| Crystal | Space group | Functional | Remark | Phonon-limited resistivity at 373 K (along a) [μΩ cm] | Phonon-limited resistivity at 373 K (along b) [μΩ cm] | Phonon-limited resistivity at 373 K (along c) [μΩ cm] | Phonon-limited resistivity at 373 K (averaged over directions) [μΩ cm] |
|---|---|---|---|---|---|---|---|
| LaPt | #63 | r2SCAN+SOC + Boltzmann transport | the same calculation in r2SCAN missed its lab check | 27.3 | 42.8 | 20.2 | 27.4 |